Computed values

[HSE06 + spin-orbit coupling] Mg₃LaAs₃ [P6₃/mmc, hexagonal]: intrinsic thermopower at 600 K with a scattering rate proportional to the density of states = -464 μV/K, intrinsic thermopower at 900 K with a scattering rate proportional to the density of states = -381 μV/K
[r²SCAN] MgSiO₃ post-perovskite, absolute temperature 600 K: phonon thermal conductivity along the a axis = 13 W m⁻¹ K⁻¹, b-axis lattice thermal conductivity = 4.8 W m⁻¹ K⁻¹, lattice thermal conductivity along [001] = 8.5 W m⁻¹ K⁻¹
[r2SCAN + spin-orbit coupling] CuPtPS2 [Cmc21], electrons (remark: The undoped crystal's own electrons and holes change the coefficient by 10 μV/K or more up to 10¹⁹ per cm³ at 300 K, up to 10²⁰ at 600 K and up to 10²⁰ at 900 K, and the second set's often at heavier doping and lower temperature too. Those values hang on the gap, and on giving electrons and holes the same relaxation time. r2SCAN usually makes a gap too narrow. HSE06 gives these bands a gap of 0.71 eV): (S²σ/τ)_max at T = 300 K subject to abs(S) ≥ 100 μV/K = 19 ×10¹⁰ W/(m K² s)
[r2SCAN+U] NiLuO₃ [P2₁/c, monoclinic]: percentage change in lattice constant a for a volume change of 1% = 0.38, axial strain εb (%) at a volume strain of 1% = 0.27, Δc/c0 in percent at a ΔV/V0 of 1% = 0.37
[r²SCAN] SnSbO4 [Cmmm]: maximum phonon frequency = 725 cm^-1, DOS-weighted average phonon frequency ωav = 335 cm^-1, Debye temperature from the mean phonon frequency = 644 K, largest phonon DOS gap = 0 cm^-1, zero-point vibrational energy (ZPVE) = 62.4 meV atom⁻¹, cV(298 K) = 0.386 J/(g K)
[r2SCAN + spin-orbit coupling] monoclinic Li2ZrO3 [C2/c], electrons: (S²σ/τ)_max at T = 300 K subject to abs(S) ≥ 100 μV/K = 5.0 ×10¹⁰ W/(m K² s)
[r2SCAN+rVV10] Hg2SeS [I-42d]: volume per atom = 27.2 A^3/atom
[r2SCAN+U] Ba2Ni7F18 [P-1], at 300 K: phonon thermal conductivity along the a axis = 3.0 W m⁻¹ K⁻¹, b-axis lattice thermal conductivity = 3.1 W m⁻¹ K⁻¹, lattice thermal conductivity along [001] = 3.1 W m⁻¹ K⁻¹